{"compound": "zincblende MgS", "method": "hybrid DFT (HSE06)", "computed band gap [eV]": 4.6}
{"compound": "Sr2MgSbAs", "space_group": "Cmc21", "method": "DFT (PBEsol)", "computed band gap [eV]": 0.8}
{"compound": "SrBePH", "space_group": "P3m1", "system": "at the lattice parameters of CaBePH", "method": "DFT (r2SCAN)", "computed band gap [eV]": 1.6}
{"compound": "antifluorite Mg2C", "system": "+3% (001) biaxial strain", "method": "BLYP", "computed band gap [eV]": 0.9}